low-density a-InGaZnO4 (ρ = 5.53 g/cm³), O atom (bonded to 2 In and 1 Zn; 3.20 Å from the defect) at an O vacancy (charge 0; the missing O was bonded to 4 In; nearest metals In at 2.0 Å, In at 2.1 Å, In at 2.5 Å, In at 2.5 Å and Ga at 3.5 Å)
functional: HSE06 on r²SCAN geometries
remark: such values missed their lab check; a learned potential made the glass
quadrupole coupling C_Q of ¹⁷O: 5.21 MHz

W(110) (clean surface), reaction Hf(NMe2)4 → Hf(NMe2)3* + NMe2* (Hf(NMe2)4 = tetrakis(dimethylamido)hafnium) at a full inhibitor layer of ethanol (bound by EtOH → C2H5O* + ½ H2; 6.7 per nm²), less one molecule per cell,, 1.48 nm² slab cell, gas phase at 10 Pa
functional: transition-state theory on optB88-vdW//r²SCAN+rVV10
remark: not checked against measurements; from a constrained structure, not a true saddle; its electronic state is in doubt; the reference layer relaxed to a lower form; with estimated vibrations
log10 of the rate constant of the reaction from the adsorbed state in s⁻¹ (250 °C): -20.9

bare Mo(110) slab, C atom (bonded to H and 2 N) of intact adsorbed 1,2,4-triazole, adsorbed at a surface density of 0.89 × 10¹⁴ per cm²
functional: r²SCAN on r²SCAN+rVV10 geometries
Bader charge of C (ground state): 0.78 e
Bader charge of C (with the core hole, counting its charge): -0.43 e
adsorbate's gain of Bader electrons with the core hole (which overstates the charge transfer): 0.86

C [Fd-3m], In on C's site next to a vacancy of C, in the lowest form on its migration path
functional: PBEsol
remark: the same calculation in r2SCAN missed its lab check
lowest principal value of the elastic dipole (positive if it expands the crystal) (charge +1, Fermi level at the valence band top): 3.0 eV
middle principal value of the elastic dipole (positive if it expands the crystal) (charge +1, Fermi level at the valence band top): 36.3 eV
highest principal value of the elastic dipole (positive if it expands the crystal) (charge +1, Fermi level at the valence band top): 36.3 eV

wurtzite zinc(II) oxide, pair made of a Cu-on-Zn substitution and a F-on-O substitution, charge +1, spin 1/2, about Cs symmetry, nucleus: O with 1 Cu at 1.87 Å and 3 Zn at 1.97 to 2.01 Å, 1.87 Å from the atom with the most spin, mean of 2 alike
functional: HSE06
isotropic ¹⁷O hyperfine coupling a: -13.9 MHz
axial ¹⁷O hyperfine coupling b (A∥ = a + 2b): -11.6 MHz
quadrupole coupling eQVzz/h of ¹⁷O: -1.01 MHz
field-gradient asymmetry η: 0.84
net spin on the atom (in its Voronoi cell): 0.062 electrons
net s spin on the atom (in its PAW sphere): 0.002 electrons

Mg and Mo co-doped wurtzite GaN (6.25% and 2.08% of cation sites, respectively), unstressed, disorder represented by a single Ga44Mg3MoN48 quasirandom cell
functional: LDA
remark: not checked against measurements
longitudinal sound speed along c at open circuit: 7.88 km/s

Al(N(CH3)2)I adsorbed on Al-terminated γ-TiAl(110)
functional: rev-vdW-DF2
shortest bond from adsorbate Al to surface Ti: 2.60 Å
shortest bond from adsorbate Al to surface Al: 2.72 Å
shortest bond from adsorbate N to surface Al: 2.05 Å
Al-N bond length within the adsorbate: 1.96 Å
C-N bond length within the adsorbate: 1.48 Å
Al-I bond length within the adsorbate: 2.60 Å

OH-terminated m-HfO2(-111) (terminal OH: 2.3 nm⁻², bridging OH: 2.3 nm⁻²), surface Hf atom (bonded to 6 O, and to O of the adsorbate; 1.9 Å below the adsorbate-free surface's top heavy atom) beside the adsorbed product of the step O-Hf(C5H5)(NMe2)2* + O3 → O-Hf(C5H5)(NMe2)(NMeCH2-OOOH)* (earlier: HfCp(NMe2)3 binds at O-H and loses NMe2 as HNMe2), adsorbed at a surface density of 0.76 × 10¹⁴ per cm²
functional: HSE06 ΔSCF on r²SCAN+rVV10 geometries
remark: its lab check passed, but had no case like this; the product may have lower forms; less sure for a transition metal in a compound
core-level Hf 4f7/2 binding-energy shift (relative to the substrate's own line): 0.10 eV

clean InN (10-10) facet, reaction Mg(C5H5)2(g) → MgC5H5* + C5H5* (dissociative adsorption; MgC5H5 goes to the N atom and C5H5 to the In atom) at two bonded surface atoms (bare In and bare N), surface supercell of 1.61 nm²
functional: r²SCAN+rVV10
zero-point correction to the reaction energy (from the separated reactants to the product): -0.01 eV

Si dangling bond back-bonded to three Si atoms near the Al2O3/Si(001) interface, 0.9 Å into the Si from interface 1, the upper (001) face of Si against Al2O3, total charge 0, reaction: Si• + NH3 → Si-NH2 + H
functional: HSE06 + transition-state theory with a kT/h prefactor
remark: one path at one site in one model; the bonds that change differ from those named; the released atom ends up bonded, not free; not checked against measurements
log10 of the zero-point-corrected forward rate per second (at 125 °C): -8.2
log10 of the zero-point-corrected forward rate per second (at 400 °C): 0.6

an isolated pair of neutral Sc and Au atoms, lowest electronic state found
functional: scalar-relativistic r²SCAN
highest occupied orbital energy (2.2 Å apart): -3.14 eV

gaseous RhF2⁺, triplet, cation of: rhodium difluoride
functional: PBE0-D3(BJ)//ωB97X-D3(BJ)
remark: the singlet is spin-contaminated, so the true gap is probably about twice this
electronic energy of the singlet relative to the triplet: 0.34 eV

Br-covered Ge(111), reaction H(g) + Br* → HBr(g) (abstraction by a radical) at a surface Ge atom, 1.25 nm² cell
functional: HSE06-D3(BJ)//r²SCAN+rVV10
remark: not checked against measurements
adsorption energy before reaction (negative if bound): -0.02 eV
reaction energy (from the separated reactants to the separated products): -0.65 eV
reaction energy (from the separated reactants to the adsorbed products, before desorption): -1.07 eV
desorption energy of the gaseous product: 0.42 eV

substitutional chlorine impurity (Cl_O) in amorphous In-Ga-Zn-O of composition In:Ga:Zn = 2:3:1, O site originally coordinated by two Ga at 1.94 and 2.06 Å and two In at 2.23 and 2.37 Å
functional: DD-PBE0
remark: a learned potential made the glass; not checked against measurements; one site in one model
reaction energy of filling the O vacancy (negative if favourable) (from ½Cl2, charge 0 when empty and +1 when filled, Fermi level at the conduction band minimum): -1.46 eV
reaction energy of filling the O vacancy (negative if favourable) (from ½Cl2, charge +2 when empty and +1 when filled, Fermi level at the conduction band minimum): -2.23 eV

gaseous InMe3(NH3), name: amminetrimethylindium
functional: ωB97M-V//ωB97X-D3(BJ)
remark: not checked against measurements; the ion is at best metastable
anion vertical detachment energy (the anion is in loosely held pieces): 1.14 eV

the reaction Ir(acac)3* → Ir(CH3C(O)CC(CH3)O)(acac)2* + H* on Ir(211), acac: acetylacetonate
functional: optB88-vdW//rev-vdW-DF2
remark: this method puts whole depositions too far uphill
reaction energy (each species adsorbed separately): -1.47 eV

Rh(acac) + SiH2Cl2 → Rh(SiH2Cl)(acac)Cl (oxidative addition, gas phase), acac: acetylacetonate
functional: r²SCAN-D4//ωB97X-D3(BJ)
remark: the same calculation in ωB97M-V missed its lab check on activation energies; a ground state's spin is unsure
transition-state enthalpy at 298 K (relative to the separated reactants, singlet path, step 2 of 2): -195.6 kJ/mol

β-gallia, pair made of a Ti-on-Ga substitution and the O self-interstitial, charge state +1, 6-fold coordinated Ga site and 3-fold coordinated O site, C1 symmetry
functional: RPBE at r²SCAN's lattice
bond length O-O (at the defect): 1.507 Å

molecular H2 at an interstitial site in a-In-Zn-O (In:Zn atomic ratio 1:3), void-adjacent site average
functional: HSE06
remark: a learned potential made the glass; not checked against measurements
lowest single-hop barrier (charge 0, from H2 to one H on metal and a hydroxyl): 0.37 eV
lowest single-hop barrier (charge 0, H2 moves to another place): 0.88 eV

gaseous ZrCl3(NHtBu)⁺, doublet, cation of: (tert-butylamido)trichlorozirconium
functional: ωB97X-D3(BJ)
shortest Zr-Cl distance (center to ligand): 2.278 Å
longest Zr-Cl distance (center to ligand): 2.289 Å
Zr-N distance: 2.219 Å
smallest Cl-Zr-Cl angle: 112 degrees
largest Cl-Zr-Cl angle: 115 degrees
smallest Cl-Zr-N angle: 100 degrees

process TeHF(g) + e⁻ → TeF(g) + H⁺(g) + 2e⁻
functional: B2GP-PLYP-D3(BJ)//ωB97X-D3(BJ)
remark: not checked against measurements
thermochemical threshold energy at 0 K: 16.10 eV

clean C54-TiSi2(001), surface Ti atom (bonded to 5 Si, and to Cl of the adsorbate; 0.1 Å above the adsorbate-free surface's top heavy atom) beside reacted HCl (split into Cl (on Ti) and H (on Si and Ti)), adsorbed at a surface density of 0.64 × 10¹⁴ per cm²
functional: RPBE ΔSCF on r²SCAN+rVV10 geometries
remark: its lab check passed, but had no case like this; the thin slab distorts; the surface is metastable, as it has a lower form; includes a rearrangement of the slab; other products may be lower
core-level Ti 2p3/2 binding-energy shift (relative to the substrate's own line): 0.79 eV

a-Si3N4 with 4.3 NH2/nm² and 4.3 NH/nm², reaction RuCpEt(CO)2 → RuC9H10O2* (in which the surface's Si-N bond parts; RuCpEt(CO)2 = dicarbonyl(cyclopentadienyl)(ethyl)ruthenium), 1.16 nm² slab cell, gas phase at 10 Pa
functional: transition-state theory on optB88-vdW//r²SCAN+rVV10
remark: r2SCAN+rVV10 missed its lab check on sticking probabilities; its edge-sharing tetrahedra may be unusually reactive; one patch of a glass that a learned potential made; the product can fall back, so it assumes a further step that takes 1 s; the slab has a lower form
log10 of the net rate per site in s⁻¹, ignoring competing reactions (150 °C): -6.3
log10 of the net rate per site in s⁻¹, ignoring competing reactions (250 °C): -7.6
log10 of the net rate per site in s⁻¹, ignoring competing reactions (350 °C): -8.8
log10 of the net rate per site in s⁻¹, ignoring competing reactions (450 °C): -9.7

initially bare NiAl(110), after adsorbing 4.3 H per nm², 0.92 nm² cell
functional: r²SCAN+rVV10
remark: from a provisional projection
mean ICOHP of the intact back bonds to Al before the modification (surface Ni bonded to 1 H of the added atoms): -1.56 eV
mean ICOHP of the intact back bonds to Al after the modification (surface Ni bonded to 1 H of the added atoms): -1.44 eV

amorphous InZnO_x (In/Zn = 1/1), O atom (bonded to 2 In and 1 Zn at 1.93 to 2.13 Å), melt-quench model no. 1, without defects
functional: HSE06 on r²SCAN geometries
remark: such values missed their lab check; a learned potential made the glass
quadrupole coupling C_Q of ¹⁷O: 4.27 MHz

H2 adsorbed on Ru(0001) precovered with 1.3 chd per nm², 1.59 nm² cell, chd: 1,3-cyclohexadiene
functional: RPBE//rev-vdW-DF2
remark: the same calculation in rev-vdW-DF2 missed its lab check on clean surfaces; it may split as it lands; the search may have missed a lower arrangement of the layer; the clean surface's cell may differ in width
change in adsorption energy from the clean surface (positive if weaker): 0.03 eV

wurtzite AlN alloyed with Lu at 8.33% of the cation sites, (0001) film with ε_xx = ε_yy = -3% in the film plane, one Al44Lu4N48 SQS supercell, all dipoles reversed together via the layered hexagonal structure
functional: r2SCAN
remark: not checked against measurements
switching barrier: 659.3 meV per formula unit
energy of the reversed state relative to the start, with the dopants left in place: 0.3 meV per formula unit
spontaneous polarization (half the charge switched along c): 143.1 μC/cm²

Ir-site Co at the [1-10] symmetric tilt Σ3 (112) grain boundary in CsCl-type IrAl, 1 solute atom per 0.88 nm²
functional: r2SCAN
remark: not checked against measurements
segregation energy from a substitutional site in bulk IrAl (negative if bound) (most stable site): -0.06 eV

elementary step CH3OH* → CH3O* + H* on Cl-covered Rh(111) with 6.0 preadsorbed Cl atoms per nm², A = 1.01 nm²
functional: harmonic transition-state theory on RPBE//rev-vdW-DF2
log10 of the forward rate constant in s⁻¹ (200 °C): 2.5
log10 of the forward rate constant in s⁻¹ (300 °C): 4.4
log10 of the forward rate constant in s⁻¹ (400 °C): 5.7
log10 of the backward rate constant in s⁻¹ (300 °C, per site at unit coverages): 9.7
log10 of the reaction probability per collision from the gas (300 °C, if the layer doesn't block it): -12.9

gaseous CrO(OH), name: hydroxooxochromium
functional: PBE0-D3(BJ)//ωB97X-D3(BJ)
remark: not checked against measurements
adiabatic ionization energy: 8.77 eV
vertical electron affinity: 0.64 eV
adiabatic electron affinity: 1.18 eV

non-crystalline Al2O3 carrying 7.2 OH per nm² of surface, surface O atom (bonded to 3 Al; accepting an H bond from O; 2.9 Å below the adsorbate-free surface's top heavy atom) beside intact adsorbed AlCl3, adsorbed at a surface density of 0.90 × 10¹⁴ per cm²
functional: r²SCAN+rVV10
remark: one small patch, and a learned potential made the glass; the surface is metastable, as it has a lower form; a bond of the surface opens
shortest bond length O-Al: 1.78 Å
longest bond length O-Al: 1.92 Å
hydrogen-bond length from H to its acceptor (accepted from O): 1.70 Å

the aqueous cleavage of the Zr-O bond of ZrF3-OZr(OH)3 (a cluster model of ZrO2) by HF2⁻, 3 further explicit waters, etchant at 1 mol/L, a path on which the metal first binds the new group
functional: PBE0-D3(BJ)/SMD//B3LYP-D4
remark: this method missed its lab check; includes the metal's uptake of water; the metal may hold too few waters; forms with a further bridge, which can be much lower, were left out
Gibbs energy of the third intermediate relative to the separated reactants (with the bond whole and a new group other than water on the metal, 25 °C): -144.3 kJ/mol
Gibbs energy of the fourth transition state relative to the separated reactants (Zr-O breaks, 25 °C): -93.8 kJ/mol
Gibbs energy of the product complex relative to the separated reactants (25 °C): -131.7 kJ/mol